Calculations on monoclinic YTaAs2O12Se in Cc with r²SCAN yield a bulk modulus of 44 GPa.
Calculations on beta-copper tetraborate with r2SCAN+U yield a bulk modulus of 227 GPa.
With r2SCAN+rVV10, we obtain for monoclinic Cs2In2Sb3 (cesium indium antimonide) in P21/c a bulk modulus of 21 GPa.
Calculations on tetragonal Al2AgAsSe2 in I-4m2 with r2SCAN+rVV10 yield a bulk modulus of 66 GPa.